[HSE06-D3(BJ)//r2SCAN+rVV10 with a CCSD(T) cluster correction] α-cristobalite SiO2(101) at a single-silanol coverage of 4.9 groups/nm², etch step (*O)3SiBr + HF(g) → (*O)3SiF + HBr(g) (HF replacing Br), A_cell = 1.63 nm² (remark: r2SCAN+rVV10 missed its lab check on barriers): Ea (from the adsorbed state) = 1.87 eV
[RPBE//r2SCAN+rVV10] amorphous Si2N2O with 1.7 NH2, 3.4 OH and 3.4 NH per nm², etch step (*N)(*O)2Si(NH2) + HF(g) + H2O(g) → (*O)2SiF(NH2) + *NH + H2O(g) (HF breaking the Si-N back bond, with H2O as the proton's relay), at the Si that starts bonded to O at 1.63, O at 1.64, N at 1.71 and N at 1.72 Å, whose 1.72 Å bond breaks, 1.18 nm² cell (remark: r2SCAN+rVV10 missed its lab check on barriers; a higher saddle may lie on the way; its edge-sharing tetrahedra may be unusually reactive; one patch of a glass that a learned potential made; one site of one small amorphous model; the surface is metastable, as it has a lower form): Ea (from the adsorbed state) = 1.45 eV, ETS (relative to separated reactants) = 0.55 eV, activation energy Ea of the reverse reaction from an intermediate = 1.04 eV